Computed values

Compound & Space group & System & Theory & Remark & Result \\
\hline
cubic Nb₂F₅ & Im3̄m, no. 229 & - & r²SCAN+rVV10//rev-vdW-DF2 & not checked against measurements; has imaginary modes; open d shells are described poorly without a U & harmonic enthalpy of formation at 298 K (from solid Nb and F2 gas at 1 bar) -3.034 eV/atom \\
AlMe3 adsorbed on a free monolayer of MoS2, with one top S in 16 missing & - & molecular adsorbate, areal density 0.72 nm⁻² & RPBE-D3//r²SCAN+rVV10 & not checked against measurements & adsorption energy (against half a free Al2Me6 molecule) -0.29 eV \\
a-SiO₂ with a surface OH coverage of 4.1 per nm² & - & Mo(CO)6 adsorbed on a full inhibitor layer of methanesulfonic acid (bound by MeSO3H + OH* → CH3SO3* + H2O; 3.4 per nm²), less one molecule per cell,, 1.45 nm² surface unit cell & transition-state theory on optB88-vdW//r²SCAN+rVV10 & not checked against measurements; one patch of a glass that a learned potential made; the slab has a lower form; with estimated vibrations & Arrhenius activation energy of molecular desorption (250 °C) 1.00 eV; log10 of the rate constant of molecular desorption in s⁻¹ (150 °C) 4.5; log10 of the rate constant of molecular desorption in s⁻¹ (250 °C) 6.8; log10 of the rate constant of molecular desorption in s⁻¹ (350 °C) 8.3 \\
tetragonal Hf₀.₅Zr₀.₅O₂ (P42/nmc) with cation sites 6.25% occupied by Sn and O sites 3.12% vacant, uncompensated & - & fully relaxed, single Hf₁₅Zr₁₅Sn₂O₆₂ SQS & r²SCAN+rVV10 & - & mean Born effective charge of Sn 3.20 e; mean Born effective charge of Hf 5.32 e; mean Born effective charge of Zr 5.40 e; mean Born effective charge of O -2.70 e \\